Simulation summary

[hybrid DFT (HSE06)] U2N2Po (space group No. 139): calculated single-spin-channel band gap = 1.92 eV